{"formula": "Q³ α-cristobalite SiO2(101) surface (4.9 SiOH nm⁻²)", "case": "band of the Si-O stretch of OH bonded to Hf and Si (one mode per cell) at the reacting site after the step O-HfBr3* + H → O-HfBr2* + HBr (earlier: HfBr4 binds at O-H and loses Br as HBr), 1.6 nm² per periodic cell", "xc": "r²SCAN+rVV10", "remark": "the product may have lower forms", "mean internuclear distance r of the bonds taking part in the stretch [Å]": 1.679, "axial component of the bond's Cartesian interatomic force constant [eV/Å²]": 18.1}